DFT results

vdW-DF2 gives a (10-10)-oriented SnNi surface in P6_3/mmc (13.6 Å thick) (remark: doubtful: it includes the strain energy of another functional's geometry) a surface energy of 0.94 J/m².

DFT-PBEsol predicts that a (100)-oriented Ti2HfN surface in Cmmm (11.4 Å thick) has a surface energy of 2.14 J/m².

r²SCAN+D3(BJ)+SOC predicts that a (110)-oriented CuTiHf surface in I4mm (4.3 Å thick) (remark: doubtful: it includes the strain energy of another functional's geometry) has a surface energy of 2.33 J/m².

DFT-HSE06 predicts that the (100) surface of KBiO2 in C2/c (15.9 Å film) has a surface energy of 0.43 J/m².